revTPSS predicts that a Pb-on-Sn substitution (Pb(Sn)) in a sheet of SnPt2Se6 (tin platinum selenide) (1 out of 4) has an ionization potential (IP) of 5.89 eV.

TASK predicts that a free-standing 2D crystal of In5GaTeSe5 in Cm, No. 8 (1 ML) (remark: doubtful) has an ionization potential (IP) of 5.98 eV.

vdW-DF-C09 predicts that a (100) slab of RbAgO2 (rubidium silver oxide) in C2/c, No. 15 (16.3 Å thick) has an ionization potential (IP) of 4.80 eV.

LDA gives the (010) surface of RbAu2PSe4 in I222 (16.0 Å film) an ionization potential (IP) of 5.47 eV.

BEEF-vdW predicts that the (100) surface of K2NaNbO4 in I-4 (14.3 Å film) has an ionization potential (IP) of 5.77 eV.

vdW-DF2 gives the (100) surface of Mg3Pb4Se7 in C2/m (8.3 Å film) an ionization potential (IP) of 5.10 eV.

optPBE-vdW gives a (010) slab of SrAg2Te2 (strontium silver telluride) in C2/c, No. 15 (8.8 Å thick) an ionization potential (IP) of 4.02 eV.

mBEEF gives a (010) slab of AuGaTe3 (gold gallium telluride) in P-1, No. 2 (12.8 Å thick) an ionization potential (IP) of 4.89 eV.

HISS predicts that the (11-20) surface of Hg4ZnSe2Te3 in R3m (4.4 Å film) has an ionization potential (IP) of 5.91 eV.

HSE12 gives a (100)-oriented film of ordered Mg0.25Zn0.75O (≈11 Å thick, Zn → Sn substitution at the outermost Zn sites) an ionization potential (IP) of 5.32 eV.

PBEsol gives the (010) surface of CuHgSI in Pna21 (8.3 Å film) an ionization potential (IP) of 5.22 eV.

PBEsol+D3(BJ) predicts that a free-standing 2D crystal of magnesium iodide (MgI2) in P3m1, No. 156 (2L) has an ionization potential (IP) of 6.58 eV.

PBEsol predicts that PbSn2SSe2(110) surface in I4/mmm, No. 139 (8.9 Å thick) has an ionization potential (IP) of 4.08 eV.

PBEsol+D3(BJ) predicts that the (110) surface of Ga2PSb in I-42d (16.3 Å film) has an ionization potential (IP) of 4.82 eV.

PBEsol+U predicts that a (001) slab of CuBiO3 (copper bismuth oxide) in P21/c, No. 14 (16.7 Å thick) has an ionization potential (IP) of 5.57 eV.

HSE06@PBE predicts that antifluorite magnesium germanide(111) surface in Fm-3m, No. 225 (11.0 Å thick) has an ionization potential (IP) of 3.51 eV.